Calculated properties

According to r2SCAN+rVV10, the reaction F* + H* → HF(g) (recombinative desorption) at neighbouring atoms of two dimers in one row (Ge-F and Ge-H) on otherwise H-covered Si(001) with a (2×1) reconstruction (slab model with a 2.36 nm² lateral cell) has a ZPVE correction to the activation barrier of -0.09 eV.